With DD-RSH-CAM, we obtain for P on O's site in ferroelectric LiTaO3 [R3c] a distance from the P atom to its nearest neighbour, O (charge +7) of 1.69 Å, a distance from the P atom to its nearest neighbour, O (charge +5) of 1.50 Å and a displacement of the P atom from the lattice site (charge +5) of 1.43 Å.